V$_{12}$Cr (space group R$\bar{3}$m, no. 166)
functional: r²SCAN
mean spins with what they induce (Cr): 0.29 μB

alpha-quartz GeO$_{2}$, $\mathrm{Vac_{O}}$–$\mathrm{Vac_{O}}$
functional: r²SCAN
remark: v_O–v_O(+4) may not be converged
metastable transition level above valence band (+4/+3): 1.85 eV